According to DFT (PBEsol), CaK2Mn2Te4 [Cm, no. 8] (remark: doubtful) has a harmonic average of the effective mass of holes over crystal directions of 0.750 m_e.
According to LDA+U, CuInO5Y2 [P3m1, no. 156] has a volume of 13 Å³ per atom.